{"formula": "ZrTe2", "sg": "C2/m", "xc": "PBE+D3(BJ)", "near-Fermi-level density of states (DOS, window half-width ≈ 0.4 eV) [states/eV per atom]": 0.347, "unscreened plasma energy averaged over polarisation directions [eV]": 3.093, "⟨ρλ⟩ (orientational average) [10⁻¹⁶ Ω m²]": 29.38}
{"formula": "ordered Hg₀.₄Zn₀.₆S₀.₈Se₀.₂", "sg": "No. 8", "case": "neutral S vacancy (VS) (site 2 of 4), 30-atom supercell, referenced to the pure elements", "xc": "PET-OMAD-S (machine-learned potential)", "defect formation enthalpy ΔHf [eV]": 1.39}
{"formula": "ordered Ga₀.₂₅Al₀.₇₅N", "sg": "No. 21", "case": "neutral Al vacancy (VAl) (site 2 of 2), -2.4% biaxial strain in the (110) plane (cubic {100}), 32-atom supercell, referenced to the pure elements", "xc": "DFT (PBEsol)", "remark": "doubtful: the cell, or its vacuum, may be too small for this result", "defect formation enthalpy ΔHf [eV]": 8.77}
{"formula": "ordered W₀.₈Mo₀.₂S₂", "sg": "No. 8", "xc": "PBE+D3(BJ)", "average volume per atom [Å^3/atom]": 17.4}
{"formula": "zirconia", "sg": "No. 137", "case": "(1 0 0) face, 3.6 Å thick film", "xc": "HSE06@PBE", "valence band maximum below the vacuum level [eV]": 7.41}
{"formula": "InGa3Se3S", "sg": "P3m1", "case": "Ge substituting for Ga (next to 1 In and 3 Se), 1 in 12", "xc": "MACE-MPA-0+D3(BJ) (machine-learned potential)", "substitutional energy [eV]": 0.96}
{"formula": "In3GaTeSe3", "sg": "P3m1", "case": "neutral In-on-Te antisite, 32-atom cell", "xc": "PBE+D3(BJ)", "remark": "doubtful: the moment doesn't fit the electron count, so bands are partly filled on this k-mesh", "total spin moment ms of the cell [μB]": 0.556, "highest spin moment of any atom [μB]": 0.081}
{"formula": "InAg3O2", "sg": "R-3m", "case": "Hg substituting for In, 1 in 4", "xc": "DFT (r2SCAN)", "remark": "doubtful: it includes the strain energy of another functional's geometry", "substitutional energy [eV]": 0.62}
{"formula": "lanthanum hexaboride", "sg": "No. 221", "case": "(1 1 1) face, 7.2 Å thick film", "xc": "DFT-LDA", "remark": "doubtful: it includes the strain energy of another functional's geometry", "surface energy per unit area [J/m2]": 1.96}
{"formula": "ordered Ga₀.₇₅Al₀.₂₅N", "sg": "No. 6", "xc": "PET-OMAD-S (machine-learned potential)", "average volume per atom [Å^3/atom]": 11.2}
{"formula": "ordered Ge₀.₅Sn₀.₅C", "sg": "No. 160", "case": "(11-20) face, 3.4 Å thick film", "xc": "PET-OMat-S (machine-learned potential)", "surface energy per unit area [J/m2]": 0.69}
{"formula": "yttrium vanadium sulfide (YVS₆)", "sg": "No. 6", "case": "isolated sheet, 1-layer-thick film", "xc": "DFT-LDA", "near-Fermi-level density of states (DOS, window half-width ≈ 0.2 eV) [states/eV per atom]": 0.291}
{"formula": "GaAl₅P₃As₃", "sg": "No. 156", "case": "S replacing P (SP) (site 1 of 3), 1 in every 9 substituted", "xc": "PBEsol+D3(BJ)", "remark": "doubtful", "total spin moment ms of the cell [μB]": 0.496, "highest spin moment of any atom [μB]": 0.015}
{"formula": "MgNiF4", "sg": "Cmmm", "case": "neutral Mg vacancy, 24-atom cell", "xc": "HSEsol", "remark": "doubtful", "calculated largest eigenvalue gap in the neighborhood of the Fermi level [eV]": 1.986, "total spin moment ms of the cell [μB]": 6.003, "highest spin moment of any atom [μB]": 1.786}
{"formula": "ordered Hf₀.₅Zr₀.₅Br₂Cl₂", "sg": "No. 3", "xc": "DFT-LDA", "remark": "doubtful: it includes the strain energy of another functional's geometry", "enthalpy of formation [eV/atom]": -1.87}
{"formula": "TaNbC2", "sg": "P-6m2", "xc": "PET-OMat-S (machine-learned potential)", "average volume per atom [Å^3/atom]": 13.3}
{"formula": "BiSb₃Se₂Te₄", "sg": "No. 8", "case": "isolated sheet, 1-layer-thick film", "xc": "PBE+D3", "CBM depth below vacuum [eV]": 4.26}
{"formula": "tungsten diphosphide", "sg": "No. 36", "case": "(0 1 0) face, 11.1 Å thick film", "xc": "DFT (PBE)", "work function Φ [eV]": 4.94}
{"formula": "AlInGa6N8", "sg": "P1", "xc": "MACE-MPA-0 (machine-learned potential)", "energy of mixing ΔE_mix (reference states: InGa₃N₄ and AlGa₃N₄, both in space group Cm) [meV atom⁻¹]": -0.437}
{"formula": "ordered W₀.₅Mo₀.₅STe", "sg": "No. 187", "case": "neutral Cu at an interstitial site (Cuᵢ), 24-atom supercell, referenced to the pure elements", "xc": "DFT-LDA", "remark": "doubtful: it includes the strain energy of another functional's geometry", "defect formation enthalpy ΔHf [eV]": 1.28}
{"formula": "SnZnSe2", "sg": "R3m", "case": "sheet, 2 layers", "xc": "hybrid DFT (HSE06)", "calculated energy gap [eV]": 1.10}
{"formula": "Ni2AlAs", "sg": "Pmc21", "xc": "DFT (PBEsol)", "near-Fermi-level density of states (DOS, window half-width ≈ 0.2 eV) [states/eV per atom]": 0.347, "G_VRH [GPa]": 65.44, "E_Hill [GPa]": 170.9}
{"formula": "Sc2ZnSnO6", "sg": "R3", "case": "N substituting for O (site 2 of 2), 8.33% N", "xc": "DFT (r2SCAN)", "calculated largest eigenvalue gap in the neighborhood of the Fermi level [eV]": 1.824, "calculated electronic gap between occupied and empty levels [eV]": 1.342}
{"formula": "Fe₂CoNi₂ intermetallic", "sg": "No. 139", "case": "(1 1 0) face, 7.0 Å thick film", "xc": "DFT (PBEsol)", "near-Fermi-level density of states (DOS, window half-width ≈ 0.2 eV) [states/eV per atom]": 1.163, "spin polarization near the Fermi level [%]": -62.58, "highest spin moment of any atom [μB]": 2.869}
{"formula": "NbO2", "sg": "P63/mmc", "xc": "PBE+D3(BJ)", "enthalpy of formation [eV/atom]": -2.22, "lab value": "NbO2 (I41/a): formation enthalpy -799 kJ/mol, or -2.76 eV/atom (298 K)"}
{"formula": "indium gallium telluride (InGa₅Te₆)", "sg": "No. 8", "case": "isolated sheet, 1-layer-thick film", "xc": "r2SCAN+rVV10", "valence band maximum below the vacuum level [eV]": 5.53}
{"formula": "layered lithium cobalt oxide", "sg": "No. 166", "case": "neutral O vacancy (VO), 28-atom supercell, referenced to the pure elements", "xc": "WC", "remark": "doubtful: it includes the strain energy of another functional's geometry", "defect formation enthalpy ΔHf [eV]": 3.40}
{"formula": "tetragonal hafnium oxide", "case": "(1 0 0) face, 9.0 Å thick film", "xc": "DFT (r2SCAN)", "CBM depth below vacuum [eV]": 1.69, "lab value": "HfO2 (phase not stated): electron affinity 2.7 eV"}
{"formula": "cobalt disilicide", "sg": "No. 139", "case": "neutral Si vacancy (VSi), Si-rich chemical potentials, 24 atoms per supercell, biaxial ε∥ = -1.2% in (001)", "xc": "SCAN", "remark": "doubtful: it includes the strain energy of another functional's geometry", "defect formation enthalpy ΔHf [eV]": 2.75}
{"formula": "MgZnO2", "sg": "Pmc21", "case": "(010) surface, 16.8 Å film", "xc": "optB86b-vdW", "valence band maximum below the vacuum level [eV]": 5.31}
{"formula": "InGaMgO4", "sg": "R3m", "case": "(11-20) surface, 8.4 Å film", "xc": "DFT (PBEsol)", "valence band maximum below the vacuum level [eV]": 6.03}
{"formula": "PtPdGeSi", "sg": "No. 11", "case": "(0 1 0) face, 7.2 Å thick film", "xc": "PET-OMat-S (machine-learned potential)", "surface energy per unit area [J/m2]": 1.11}